Computed values

Cd single atom + V_Se(top) in free-standing 1H-MoSe2 monolayer (at the transition state for passing through) was studied in r2SCAN+rVV10, where its deformation energy of the sheet equals 5.28 eV.